| compound | space group | system | functional | atomic p spin population ρ_p (PAW sphere) [electrons] |
|---|---|---|---|---|
| α-quartz SiO2 | P3221 | C on O's site next to Ge on Si's site, charge 0, spin 1, about C1 symmetry, nucleus: O with 2 Si at 1.61 to 1.62 Å, 2.75 Å from the atom with the most spin | HSE06 | 0.022 |